DFT results

F on O's site next to a vacancy of O in monoclinic HfO2 (P21/c) (on the O site with 4 Hf neighbours at a mean 2.20 Å and the O site with 3 Hf neighbours at a mean 2.08 Å, net spin 1 μB at charge +2 and 0 μB at charge +1, in a metastable form at charge +2) was studied in r2SCAN (remark: the pair isn't bound at some charges; such energies were too low in their lab check), where its classical (Franck-Condon) emission energy for radiative electron capture at charge +2 equals 0.97 eV and its vertical photoionisation energy for electron release from charge state +1 equals 2.84 eV.